a free-standing (100) film of 6 cation layers cut from polar orthorhombic (Pca21) ZrO2, polar axis c, with 1 × (3 O replaced by 2 N) on each face per 26 Å² cell | r2SCAN+rVV10 (remark: not checked against measurements) | mean cation Bader charge QB in cation layer 1 from the higher-vacuum-level side 2.46 e | mean cation Bader charge QB in cation layer 2 from the higher-vacuum-level side 2.54 e | mean cation Bader charge QB in cation layer 3 from the higher-vacuum-level side 2.68 e | mean cation Bader charge QB in cation layer 4 from the higher-vacuum-level side 2.68 e | mean cation Bader charge QB in cation layer 5 from the higher-vacuum-level side 2.54 e | mean cation Bader charge QB in cation layer 6 from the higher-vacuum-level side 2.46 e
gallium monoarsenide (GaAs), Na(i) | DD-RSH-CAM + a hydrogenic model with r2SCAN's band mass (remark: a lower state may be missing; spin-orbit coupling matters here, and is left out; this method missed its lab check) | (+/0) donor level above the valence band 1.57 eV | donor ionization energy (+/0) 0.00 eV